Calculated properties

Calculations on gaseous MgCl(NCO) (name: chloro(isocyanato)magnesium) with B2GP-PLYP-D3(BJ)//ωB97X-D3(BJ) (remark: not checked against measurements) yield an IP_vert of 10.94 eV, an adiabatic ionisation potential (AIP) of 10.65 eV, an EA_vert of 0.49 eV, an adiabatic electron affinity (AEA) of 1.17 eV and a vertical photodetachment energy of the anion of 1.98 eV.
With PBE0-D3(BJ)//ωB97X-D3(BJ), we obtain for gaseous TaCl5(thf) (name: pentachloro(tetrahydrofuran)tantalum) (remark: not checked against measurements) an IP_vert of 9.95 eV, an adiabatic ionisation potential (AIP) of 9.30 eV, an EA_vert of 1.85 eV, an adiabatic electron affinity (AEA) of 2.12 eV and a vertical photodetachment energy of the anion of 2.38 eV.
Calculations on gaseous WHF2 (name: difluorohydridotungsten) with PBE0-D3(BJ)//ωB97X-D3(BJ) (remark: not checked against measurements; a ground state's spin is unsure) yield an IP_vert of 8.75 eV, an adiabatic ionisation potential (AIP) of 8.23 eV, an EA_vert of 0.80 eV, an adiabatic electron affinity (AEA) of 1.01 eV and a vertical photodetachment energy of the anion of 1.52 eV.
With PBE0-D3(BJ)//ωB97X-D3(BJ), we obtain for gaseous GeMe3(SiH3) (name: trimethyl(silyl)germane) (remark: not checked against measurements) an IP_vert of 9.25 eV and an adiabatic ionisation potential (AIP) of 8.35 eV.
With CCSD(T)//ωB97X-D3(BJ), we obtain for gaseous PhOMe (name: anisole) an IP_vert of 8.45 eV and an adiabatic ionisation potential (AIP) of 8.21 eV.
Calculations on gaseous Rh(allyl)(CO) (name: (allyl)(carbonyl)rhodium) with ωB97M-V//ωB97X-D3(BJ) (remark: not checked against measurements) yield an IP_vert of 7.50 eV, an adiabatic ionisation potential (AIP) of 7.26 eV, an EA_vert of 0.53 eV, an adiabatic electron affinity (AEA) of 0.78 eV and a vertical photodetachment energy of the anion of 1.02 eV.
Calculations on gaseous IrO2Cl (name: chlorodioxoiridium) with r²SCAN-D4//ωB97X-D3(BJ) (remark: not checked against measurements; the double hybrid and the other functionals disagree) yield an IP_vert of 10.25 eV.
With B2GP-PLYP-D3(BJ)//ωB97X-D3(BJ), we obtain for gaseous ZrMe4 (name: tetramethylzirconium) (remark: not checked against measurements) an IP_vert of 9.28 eV, an adiabatic ionisation potential (AIP) of 8.53 eV, an adiabatic electron affinity (AEA) of 0.00 eV and a vertical photodetachment energy of the anion of 0.57 eV.
Calculations on gaseous TaCl2 (name: tantalum dichloride) with r²SCAN-D4//ωB97X-D3(BJ) (remark: not checked against measurements; a ground state's spin is unsure) yield an IP_vert of 8.08 eV, an adiabatic ionisation potential (AIP) of 7.70 eV, an EA_vert of 1.18 eV, an adiabatic electron affinity (AEA) of 1.20 eV and a vertical photodetachment energy of the anion of 1.25 eV.
Calculations on gaseous AlMe2(hfac) (name: (hexafluoroacetylacetonato)dimethylaluminium) with ωB97M-V//ωB97X-D3(BJ) (remark: not checked against measurements) yield an IP_vert of 9.57 eV, an adiabatic ionisation potential (AIP) of 8.82 eV, an EA_vert of 1.71 eV, an adiabatic electron affinity (AEA) of 2.30 eV and a vertical photodetachment energy of the anion of 2.78 eV.
With B2GP-PLYP-D3(BJ)//ωB97X-D3(BJ), we obtain for gaseous CrBr3 (name: chromium tribromide) (remark: not checked against measurements) an IP_vert of 10.48 eV, an EA_vert of 3.18 eV and an adiabatic electron affinity (AEA) of 3.82 eV.
With ωB97M-V//ωB97X-D3(BJ), we obtain for gaseous YCl3(NCMe) (name: (acetonitrile)trichloroyttrium) (remark: not checked against measurements) an IP_vert of 10.62 eV, an adiabatic ionisation potential (AIP) of 9.61 eV, an EA_vert of 0.20 eV, an adiabatic electron affinity (AEA) of 1.31 eV and a vertical photodetachment energy of the anion of 2.86 eV.